Compound	Symmetry	System	Method	Remark	Magnetic moment [μB/atom]
hexagonal Fe2Ni7	P-62m	-	GGA-PBEsol	-	1.05
tetragonal Sr2CoAsO6	I4/m	-	BLYP	not the ground state	0.39
monoclinic LaY2Co4Pb2	C2/m	-	TASK	-	0.47
trigonal VWS3Se	P3m1	-	HSE06+D3(BJ)	-	0.17
tetragonal MnIr2Al3	P4/mmm	-3.6% (110) biaxial strain, out-of-plane dimension fixed	optB86b-vdW	-	0.23
orthorhombic MnFe2Pd2Ni7	Pmm2	+1.5% (001) biaxial strain	rMS-RPBEl	-	1.29
thortveitite-type chromium(II) diphosphate	-	-	GGA-PBEsol	-	0.73
rhombohedral LaScRu2O6	R3	-	GGA-PBEsol	-	0.20